Simulation summary

- indium(III) arsenide (InAs), (110) surface slab, about 9 Å thick, with N for the outermost As: HSE06@PBE (remark: doubtful: the gap is so narrow that the bands may be crossed or inverted) theoretical direct band gap 0.024 eV